DFT results

With DFT (r2SCAN), we obtain for Si• with Ge, O and Si back bonds near the interface of HfO2/SiO2 on Si0.5Ge0.5(001) coherently strained to Si (0.7 Å into the Si0.5Ge0.5 from interface 1, the upper (001) face of Si0.5Ge0.5 against SiO2, total charge +1, reaction: Si-H + H in a bond of the channel → bare Si + H2) (remark: one path at one site in one model; the same calculation in HSE06 missed its lab check) an energy of the initial state relative to the neutral dangling bond alone, H2 in the gas and a hole at the valence edge of Si0.5Ge0.5 of 0.24 eV, an energy of the transition state relative to the neutral dangling bond alone, H2 in the gas and a hole at the valence edge of Si0.5Ge0.5 of 1.03 eV and an energy of the final state relative to the neutral dangling bond alone, H2 in the gas and a hole at the valence edge of Si0.5Ge0.5 of 0.30 eV.